crystal; symmetry; method; high-frequency dielectric constant ε∞ (r2SCAN)
Na2LiSb; P63/mmc, #194; DFT (r2SCAN); 6.73
BiCuHgS3; Pc, #7; DFT (r2SCAN); 12.22
CdAl2Te4; I-42m, #121; DFT (r2SCAN); 7.22
CsClF; I4/mmm; DFT (r2SCAN); 2.69
RbTlCl2; Fm-3m; DFT (r2SCAN); 3.62
SrLa4Ti4O15; P321, #150; DFT (r2SCAN); 5.57
Ba2ThPoO6; R-3, #148; DFT (r2SCAN); 4.75
Mg2InSbO6; R3; DFT (r2SCAN); 3.71